We ran r²SCAN on tetragonal Fe₂Ni₂S (I4/m) and found that its elastic shear modulus is 26 GPa and its tensile modulus is 72 GPa.
When the (001) surface plane of tetragonal Mn₂Pd₉I (P4̄m2) (slab: large) is calculated with RPBE, the DFT (RPBE) adsorption energy for H* is -0.01 eV, the CO adsorption energy (RPBE) is -0.01 eV and the RPBE ΔΔE_ads (H − CO) is 0.00 eV.
When rhombohedral Cs₂Rb₂(BF₄)₂Te (R3̄m) is calculated with r²SCAN, the bulk elastic modulus is 10 GPa.
We ran rev-vdW-DF2 on hexagonal Li₂CuAs (P6₃/mmc) and found that its density is 4.25 g/cc, its energy relative to competing phases is -13 meV/atom and its density of states at the Fermi energy is 0.08 per eV per atom.
We ran r²SCAN+rVV10 on Rb2Y6ThHf3O18 (P21/m) and found that its density is 6.77 g/cc and its cohesive energy of the solid is 7.18 eV/atom.
We ran HSE06+D3 on hexagonal Al₃BC₃ (P6₃/mmc) and found that its formation energy is -0.15 eV/atom.
We ran r²SCAN on cubic sodium bismuth disulfide (Fd3̄m) and found that its r2SCAN electronic dielectric constant is 7.67.
When MgCdSi2P4 (I-4) is calculated with r²SCAN, the formation energy is -0.41 eV/atom.